Simulation summary

We ran r2SCAN meta-GGA on ZrTi₂Si₂ (P4/mbm, #127) (-3% [001] uniaxial strain) and found that its DOS within ~0.2 eV of EF is 0.724 states/eV per atom, its ΔE vs. the undeformed cell is 7.365 meV/atom and its uniaxial stress σ (positive in tension) is -5.011 GPa.